[r2SCAN+D4] AlTiTeSe2Cl in No. 164: formation energy = -1.21 eV per atom
[DFT (r2SCAN)] Be2SnSiP4 in No. 82: formation energy = -0.36 eV per atom
[DFT (r2SCAN)] Nb7Tl2C6 in No. 164: formation energy = -0.51 eV per atom
[DFT (r2SCAN)] In4Sb2S9 in No. 165: formation energy = -0.54 eV per atom
[DFT (r2SCAN)] Y3Pd2 in P4/mbm, no spin: formation energy = -0.72 eV per atom
[DFT (r2SCAN)] GeSi8 in No. 141: formation energy = 0.00 eV per atom
[r2SCAN+rVV10] Sb4(AsN2)(N3)11 in No. 1: formation energy = 0.59 eV per atom
[DFT (r2SCAN)] CsZr2As3 in No. 164: formation energy = -1.06 eV per atom